Computed values

We ran r2SCAN on Ga3Al3O8(100) (space group Cm) (remark: may be polar) and found that its γ_surf is 1.36 J m-2.